At the r2SCAN level, the (210) facet of cubic SmRh intermetallic (Pm-3m) shows a surface formation energy of 1.33 J/m2.

According to r²SCAN+rVV10, monoclinic Cu2CdSiSeS3(001) surface (Cm) has a surface formation energy of 0.51 J/m2.

According to r²SCAN+rVV10, tetragonal Cu2InBSe4(102) surface (I-4) has a surface formation energy of 0.53 J/m2.

At the r2SCAN level, the (10-14) surface of LiLaSe2 (R-3m) shows a surface formation energy of 0.39 J/m2.

According to r²SCAN+rVV10, the (001) surface of KAlSb4 (Pnma) (remark: may be polar) has a surface formation energy of 0.57 J/m2.

At the r2SCAN level, pyrochlore Y2Pt2O7(331) surface (remark: may be polar) shows a surface formation energy of 1.89 J/m2.

At the r2SCAN level, the (110) facet of tetragonal magnesium indium telluride (MgIn2Te4) (I-4) (remark: may be polar) shows a surface formation energy of 0.41 J/m2.

At the r2SCAN level, the (11-21) surface of Sr3Pd2P3 (P-62m) shows a surface formation energy of 0.81 J/m2.

At the r²SCAN+rVV10 level, the (201) surface of Sb5Se5S2 (C2/m) shows a surface formation energy of 0.21 J/m2.

According to r²SCAN+rVV10, the (001) facet of tetragonal tantalum niobium selenide (TaNbSe) (P4/nmm) has a surface formation energy of 0.29 J/m2.

At the r2SCAN level, tetragonal Ta4GeB(111) surface (P4/mcc) shows a surface formation energy of 2.92 J/m2.

At the r2SCAN level, the (001) facet of orthorhombic strontium yttrium scandium telluride (SrYScTe4) (Pnma) shows a surface formation energy of 0.50 J/m2.